First-principles data

Al(CH3)2Cl adsorbed on Al-terminated γ-TiAl(110) precovered with 4.4 N(CH3)2 per nm², 1.37 nm² cell; RPBE//rev-vdW-DF2 (remark: the same calculation in rev-vdW-DF2 missed its lab check on clean surfaces); E_ads (negative if bound): 0.14 eV
the second intermediate in the aqueous cleavage of the Si-O bond of Si(OH)F2-OSiH3 (a cluster model of SiO2) by F⁻, 4 further explicit waters, etchant at 1 mol/L, associative path; at this point: adduct; B3LYP-D4/C-PCM; length of the Si–O bond to the leaving group: 1.741 Å